Simulation summary

Fe5Co6Pt2Ni [P4mm, no. 99]
functional: GGA-PBE
density of states within about 0.4 eV of the Fermi energy: 0.780 states/eV per atom
spin polarisation near the Fermi level: -51.88 %
largest atomic spin magnetic moment: 2.750 μB

CdZn3S2Te2 [Cmm2]
functional: SevenNet-0 (machine-learned potential)
volume per atom: 26 A^3/atom

Ba3Ti2SnO9 [Pmm2, no. 25]
functional: SevenNet-0 (machine-learned potential)
volume per atom: 14 A^3/atom

MnCoNi2B2 [Fmm2, no. 42]
functional: LDA
net magnetization: 0.4 μB/atom

Zn7S2Se5 [R3m, no. 160]
functional: SevenNet-l3i5 (machine-learned potential)
C44: 20.19 GPa
ν_H: 0.332
v_L (polycrystal): 4.407 km s⁻¹
isotropic aggregate V_S: 2.209 km s⁻¹
elastic Debye temperature θ_D: 260.7 K

Ga5P3As2 [R3m, no. 160]
functional: AM05
remark: doubtful: it includes the strain energy of another functional's geometry
formation energy per atom: -0.4 eV per atom

YSc2N3 [I4/mmm, no. 139], +2.4% biaxial strain in (001), no Poisson relaxation
functional: PET-OMat-S (machine-learned potential)
min. optical phonon freq. at Γ (imag. as negative): -30.85 cm⁻¹

hexagonal close-packed Zr
functional: LDA (VWN)
remark: doubtful: it includes the strain energy of another functional's geometry
total-energy difference E − E_P6/mmm: 20.43 meV per atom

Cu4ICl3 [P-43m, no. 215], under biaxial strain of -1% in the (111) plane
functional: GGA-PBEsol
harmonic mean of the directional hole effective masses: 0.590 m0
strain energy: 1.084 meV per atom
direction-averaged in-plane stress σ_ip (positive for tension): -0.739 GPa

orthorhombic PdSe2 [Pbca, no. 61]
functional: AM05
density of states within about 0.4 eV of the Fermi energy: 0.591 states/eV per atom

MnCo7 [P4/mmm, no. 123], under biaxial strain of +1.2% in the (001) plane
functional: GGA-PBEsol
lattice strain Δd/d_0 of the (001) planes: -1.306 %

La2ScAlO6 [P4/mmm, no. 123], P = 1.5 GPa
functional: GGA-PBEsol
volume per atom: 12 A^3/atom

LiMoP2O8 [P3, no. 143]
functional: r²SCAN
remark: doubtful: it includes the strain energy of another functional's geometry
formation energy per atom: -2.1 eV per atom

GeSiO4 [P21/c, no. 14]
functional: r²SCAN
calculated E_g^dir: 3.897 eV

MgNi5O8 [F-43m, no. 216]
functional: PBE+U
formation energy per atom: -1.3 eV per atom

ScZnInO4 [R3m, no. 160]
functional: GGA-PBEsol
volume per atom: 13 A^3/atom

Ga4P3As [Cm, no. 8], +3% strain applied along the [010] axis
functional: GGA-PBE
effective mass of electrons: 0.08 m0

TaVO5 [I4mm, no. 107], P = 2 GPa
functional: GGA-PBEsol
lattice parameter a: 5.083 Å
c-axis lattice parameter: 9.076 Å
density: 4.417 g/cc
mean nearest-neighbour (NN) spacing: 1.790 Å
shortest center-to-vertex distance in the Ta coordination polyhedron: 1.868 Å
longest Ta bond length in the first coordination shell: 1.918 Å

Li4Fe3NiO8 [R-3m, no. 166], under biaxial strain of -2.4% in the (0001) plane
functional: GGA-PBEsol
volume per atom: 8 A^3/atom

PdCdP4 [Pc, no. 7], in the PdZnP4 lattice
functional: HSEsol
calculated band gap E_g: 0.8 eV

Sn3CO8 [Cmmm, no. 65]
functional: revPBE+D3(BJ)
remark: doubtful: it includes the strain energy of another functional's geometry
formation energy per atom: -0.7 eV per atom

HfZr3N4 [Cmmm, no. 65]
functional: vdW-DF-C09
density of states within about 0.2 eV of the Fermi energy: 0.320 states/eV per atom

MoRu [P-6m2, no. 187]
functional: LDA
volume per atom: 14 A^3/atom

NbSiC2 [R3m, no. 160]
functional: PET-OMAD-S (machine-learned potential)
Hill shear modulus: 76.48 GPa
VRH Young's modulus: 203.1 GPa
C11: 332.0 GPa
C12: 104.7 GPa
C13: 132.1 GPa
C33: 370.9 GPa